{"formula": "amorphous Al2O3 with 7.2 F atoms/nm²", "case": "surface F atom (bonded to Al; 0.1 Å below the adsorbate-free surface's top heavy atom) beside intact adsorbed TiCl4, surface concentration Γ = 0.90 nm⁻²", "xc": "r2SCAN+rVV10", "remark": "one small patch, and a learned potential made the glass; the surface is metastable, as it has a lower form; partly dissociated, with a bond stretched by over 18%; a bond of the surface opens", "d(F–Al) [Å]": 1.63}
{"formula": "hydroxylated (101) surface of α-cristobalite SiO2, 4.9 OH nm⁻², all single silanols", "case": "reaction O-Hf(C5H5)(NMe2)2* + H2O2 → O-Hf(C5H5)(NMe2)(OOH)* + HNMe2 (co-reactant's ligand exchange; following O-H* + HfCp(NMe2)3 → O-Hf(C5H5)(NMe2)2* + HNMe2; the grafted Hf is bonded to one O of the surface), slab model with a 1.63 nm² lateral cell", "xc": "ωB97M-V//r2SCAN+rVV10", "remark": "r2SCAN+rVV10 missed its lab check on barriers; a barrierless path may exist", "barrier height referenced to the adsorbed state [eV]": 0.31, "ΔE‡ measured from the infinitely separated reactants [eV]": -0.39, "reverse barrier from the adsorbed products [eV]": 0.88, "overall activation energy, largest rise from any state to a later one, with desorption included [eV]": 0.72}
{"formula": "amorphous indium gallium zinc oxide with an atomic ratio of In:Ga:Zn = 4:2:3", "case": "O atom (neighbours Zn at 1.94 Å (which has 4 O), Ga at 2.06 Å (5 O), Zn at 2.12 Å (5 O), In at 2.30 Å (5 O); 3.25 Å from the defect) at an O vacancy (charge 0; the missing O was bonded to 3 In and 1 Zn; nearest metals In at 1.8 Å, Zn at 1.8 Å, In at 2.5 Å, In at 3.1 Å and Zn at 3.6 Å), broadened by 1 eV, energy scale aligned to the experimental peak of ZnO", "xc": "r2SCAN with a full core hole", "remark": "not checked against measurements; a learned potential made the glass", "O K-edge absorption intensity at the top of peak 1 of 2 (as a cross section) [Mb]": 1.20, "O K-edge XAS peak cross-section (peak 2 of 2) [Mb]": 0.52}
{"formula": "amorphous InGaZnO4 cooled from the melt at 270 K/ps", "case": "O atom (neighbours Ga at 1.84 Å (which has 3 O), Ga at 1.89 Å (4 O), In at 2.19 Å (5 O); 2.79 Å from the defect) at an O vacancy (charge +1; the missing O was bonded to 1 In, 1 Ga and 2 Zn; nearest metals Ga at 1.8 Å, In at 2.1 Å, Zn at 2.3 Å, Zn at 2.5 Å and In at 3.6 Å)", "xc": "r2SCAN meta-GGA", "remark": "not checked against measurements; a learned potential made the glass; this form is never the stable one in HSE06", "Fermi contact coupling A_iso of ¹⁷O [MHz]": -62.8, "¹⁷O hyperfine principal value (smallest in magnitude) [MHz]": -53.9, "intermediate-magnitude principal value of the ¹⁷O hyperfine tensor [MHz]": -54.4, "¹⁷O hyperfine principal value (largest in magnitude) [MHz]": -80.1}
{"formula": "Au4Sc", "sg": "I4/m", "case": "DFT-r2SCAN optimised crystal structure", "xc": "r2SCAN + Boltzmann transport with a constant mean free path", "remark": "not checked against measurements", "transverse ordinary magnetoresistance Δρ/ρ_0 (three-axis mean, B × mean free path = 100 T·nm) [%]": 1.2, "transverse ordinary magnetoresistance Δρ/ρ_0 (three-axis mean, B × mean free path = 1000 T·nm) [%]": 30, "orbital magnetoresistance with field parallel to current (average of three axes, B times mean free path = 100 T nm) [%]": 0.78, "orbital magnetoresistance with field parallel to current (average of three axes, B times mean free path = 1000 T nm) [%]": 19}
{"formula": "Si(100) slab with HF uptake of 0.8 molecules per square nanometre, built from the bare p(2×2) surface with buckled dimers", "case": "removal of one surface atom as SiF(g), periodic surface cell, 1.18 nm² in area", "xc": "rev-vdW-DF2//r2SCAN+rVV10", "remark": "not checked against measurements; an upper bound", "removal energy at the easiest site found, with any ligands taken from the surface [eV]": 5.61}
{"formula": "clean C54-TiSi2(001) slab", "case": "surface Ti atom (bonded to 8 Si, and to F of the adsorbate; 2.1 Å below the adsorbate-free surface's top heavy atom) beside intact adsorbed MoF6, surface concentration Γ = 0.64 nm⁻²", "xc": "r2SCAN on r2SCAN+rVV10 geometries", "remark": "the thin slab distorts; the surface is metastable, as it has a lower form; partly dissociated, with a bond stretched by over 18%; at best metastable, as a reacted form is lower; a bond of the surface opens", "ground-state q_Bader(Ti) [e]": 1.36, "Bader charge on core-ionised Ti, counting the hole's positive charge [e]": 0.95}
{"formula": "monoclinic HfO2", "sg": "P2_1/c", "case": "oxygen vacancy, oxygen site having 3 hafnium neighbours, mean distance 2.08 Å, excess of spin-up over spin-down worth 1 μB at charge +1 and 0 μB at charge 0, charge 0 relaxed to a metastable form", "xc": "DD-r2SCAN", "remark": "such values missed their lab check", "Franck–Condon relaxation energy in charge state +1 after a vertical transition from charge state 0 [eV]": 1.10, "Huang–Rhys S of the final charge state +1 after a vertical transition at the geometry of charge state 0": 36, "effective phonon energy ħΩ in charge state +1, along the +1/0 configuration coordinate [meV]": 25, "Franck–Condon relaxation energy in charge state 0 after a vertical transition from charge state +1 [eV]": 1.02, "Huang–Rhys S of the final charge state 0 after a vertical transition at the geometry of charge state +1": 35, "effective phonon energy ħΩ in charge state 0, along the +1/0 configuration coordinate [meV]": 23}
{"formula": "reaction Ru(cymene)(chd)(g) + 16 NH3(g) → Ru(s) + 16 HCN(g) + 27 H2(g)", "case": "chd: 1,3-cyclohexadiene, cymene: p-cymene", "xc": "ωB97M-V with measured sublimation enthalpies", "remark": "this method missed its lab check", "298 K reaction enthalpy [eV]": 29.92}
{"formula": "hydroxyl-covered MgO(111) bearing 13.1 bridge-bonded OH per nm²", "case": "Mg atom (in C5H5Mg; bonded to 5 C, and to 3 O of the surface) of the adsorbed product of the step O-H* + MgCp2 → O-Mg(C5H5)* + CpH, surface concentration Γ = 1.09 nm⁻²", "xc": "PBEsol ΔSCF on r2SCAN+rVV10 geometries", "remark": "its lab check passed, but had no case like this; the product may have lower forms", "binding energy offset of the magnesium 2p3/2 photoemission peak from the substrate's own peak [eV]": 1.19}
{"formula": "Mo(110) (clean surface)", "case": "reaction Mo(cht)(CO)3 → Mo(cht)(CO)2* + CO* (Mo(cht)(CO)3 = tricarbonyl(cycloheptatriene)molybdenum) at a full inhibitor layer of 3-hexyne (bound by hexyne → C6H9* + ½ H2; 3.3 per nm²), 1.54 nm² of surface per supercell", "xc": "optB88-vdW//r2SCAN+rVV10", "remark": "not checked against measurements; a spectator ligand has slipped on or left its metal; an unconfirmed saddle", "transition-state level, with the zero of energy at the separated reactants [eV]": 1.59, "surface reaction barrier starting from the adsorbed state [eV]": 2.40, "shift of the transition-state energy by the inhibitor, inhibited less uninhibited surface, each at its best site [eV]": 6.24}
{"formula": "symmetric Σ11(332) grain boundary with a [1-10] tilt axis in fcc Rh", "xc": "r2SCAN + Landauer transport", "remark": "this method missed its lab check", "Sharvin-corrected specific resistance [fΩ m²]": 0.321, "mean electron reflectivity [%]": 41.8, "conductance per area from the Landauer formula [×10¹⁵ S/m²]": 1.300}
{"formula": "amorphous Si3N4 with 4.3×10¹⁴ cm⁻² NH2 and 4.3×10¹⁴ cm⁻² NH", "case": "reaction [C2H2O2]H* + RuO4 → [C2H2O2]ORuO2(OH)* at a full inhibitor layer of acetic acid (bound by AcOH + NH2* → C2H3O2* + NH3; 4.3 per nm²), less one molecule per cell,, 1.16 nm² slab cell, gas phase at 10 Pa", "xc": "transition-state theory on HSE06-D3(BJ)//r2SCAN+rVV10", "remark": "not checked against measurements; its edge-sharing tetrahedra may be unusually reactive; its electronic state is in doubt; one patch of a glass that a learned potential made; the slab has a lower form; with estimated vibrations", "activation energy of the reaction from the adsorbed state, from the local Arrhenius slope at 250 °C [eV]": 1.19, "log10(k/s⁻¹) from the adsorbed state at 250 °C": 0.4, "log10 of the back-reaction rate constant in s⁻¹ at 250 °C": -9.7, "base-10 logarithm of the reactive sticking coefficient, 250 °C": -10.1}
{"formula": "an isolated pair of neutral Li and Ga atoms", "case": "lowest electronic state found, spin-unrestricted", "xc": "scalar-relativistic r2SCAN", "⟨S²⟩ at 1.3 Å": 2.02, "⟨S²⟩ at 1.4 Å": 2.02, "⟨S²⟩ at 1.5 Å": 2.02, "⟨S²⟩ at 1.6 Å": 2.01, "⟨S²⟩ at 1.8 Å": 2.01, "⟨S²⟩ at 2 Å": 2.01}
{"formula": "one Mg atom filling a single Si vacancy in the uppermost plane of the Ni/Si-terminated NiSi (111) facet", "case": "cell edges b₀ < a₀ < c₀", "xc": "BEEF-vdW on rescaled rev-vdW-DF2 geometries", "remark": "the same calculation in rev-vdW-DF2 missed its lab check on pure metals", "substitution energy of Mg for Si relative to bulk Mg and bulk Si [eV]": -0.26, "segregation energy relative to the equivalent site 4.9 Å below the surface (negative if this site is favored) [eV]": -0.82}
{"formula": "ZrO2 on Al2O3 (both amorphous)", "case": "O atom (bonded to 3 Zr at 2.09 to 2.20 Å; 3.2 Å from the defect's centre; 2.5 Å into the amorphous ZrO2 from the interface) at an O vacancy (charge +2; 0.3 Å into the amorphous Al2O3 from the interface) in a stack", "xc": "PBEsol ΔSCF on HSE06 geometries", "remark": "atoms' shifts narrowly missed their lab check; one small model of the interface; includes a wider rearrangement of the stack; atoms move off their sites; the defect has rebonded away from its first site", "final-state contribution to the O 1s core-level shift relative to the mean line inside defect-free amorphous ZrO2 [eV]": 0.00}
{"formula": "the gas-phase addition MoOF4 + SiH2Cl2 → Mo(SiH2ClO)ClF4", "xc": "transition-state theory with Eckart tunneling on PW6B95-D3(BJ)//ωB97X-D3(BJ)", "remark": "not checked against measurements; may be far slower at low pressure", "base-10 logarithm of the limiting high-pressure rate constant k_∞ in cm³ molecule⁻¹ s⁻¹ at 100 °C": -30.1, "base-10 logarithm of the limiting high-pressure rate constant k_∞ in cm³ molecule⁻¹ s⁻¹ at 200 °C": -26.9, "base-10 logarithm of the limiting high-pressure rate constant k_∞ in cm³ molecule⁻¹ s⁻¹ at 300 °C": -24.8, "base-10 logarithm of the limiting high-pressure rate constant k_∞ in cm³ molecule⁻¹ s⁻¹ at 400 °C": -23.2}
{"formula": "a Si dangling bond (backed by two O and one Si) near the interface of SiO2 on Si(001) (model 2)", "case": "0.9 Å into the amorphous SiO2 from interface 1, total charge 0, reaction: Si-H + H′2 → Si-H′ + HH′", "xc": "HSE06 hybrid DFT", "remark": "one path at one site in one model; this method missed its lab check", "forward reaction barrier [eV]": 2.29, "E_a,rev [eV]": 2.40, "reaction energy ΔE_r (E_FS − E_IS) [eV]": -0.11}
{"formula": "amorphous Ga2O3", "case": "O atom (bonded to 3 Ga; 2.90 Å from the defect) at an O vacancy (charge +2; the missing O was bonded to 4 Ga; nearest metals Ga at 1.9 Å, Ga at 2.1 Å, Ga at 2.4 Å, Ga at 2.6 Å and Ga at 3.1 Å)", "xc": "r2SCAN meta-GGA", "remark": "not checked against measurements; a learned potential made the glass; without the cell's charged background, about 0.2 eV higher per unit of positive charge; with the core hole its sign may differ", "initial-state ΔBE(O 1s) vs. the O mean in the defect-free film [eV]": -0.03, "O 1s binding energy shift in the initial-state approximation, relative to the same atom without the defect [eV]": 0.21}
{"formula": "monoclinic (P21/c) ZrO2 with Al on 12.5% of the cation sites and compensating vacancies on 3.12% of the O sites, with the dopants filling adjacent cation planes in turn, normal to the polar phase's a axis", "case": "stress-free, Zr28Al4O62 cell", "xc": "r2SCAN+rVV10", "lattice parameter β of the monoclinic cell [deg]": 99.5, "crystal volume per cation-sublattice site [Å^3]": 34.15}